First-principles data

formula & case & method & remark & energy of the highest occupied state measured from the wurtzite film's, with the anions as the common reference [eV] & ΔE$_c$ (conduction-band edge minus that of the wurtzite film, anion-referenced) [eV] \\
\hline
Ca-Hf co-doped h-BN-like GaN (16.7% Ca, 16.7% Hf of cation sites), constrained to be planar & epitaxially strained to the (0001) plane of the wurtzite phase at +2% biaxial strain, single Ga$_{32}$Ca$_8$Hf$_8$N$_{48}$ SQS & HSE06 on r2SCAN+rVV10 geometries & not checked against measurements & 0.21 & 0.31 \\